First-principles data

compound	symmetry	system	functional	remark	migration barrier in all three dimensions [eV]	peak energy of the highest impurity–vacancy exchange step, measured from the most strongly bound impurity–vacancy pair [eV]
cubic ScAl	Pm3̄m	Sb diffusing by the vacancy mechanism, on the Sc sublattice, in a pair with one Sc vacancy	PBEsol on r²SCAN geometries	not checked against measurements; the whole cell distorts, so it may depend on the cell's size; an upper bound; activation energies built on it missed their lab check	1.52	1.26
cubic RuSi	Pm3̄m	W diffusing by the vacancy mechanism, on the Si sublattice, in a pair with one Si vacancy	DFT-r2SCAN	not checked against measurements; an upper bound; activation energies built on it missed their lab check	3.91	3.00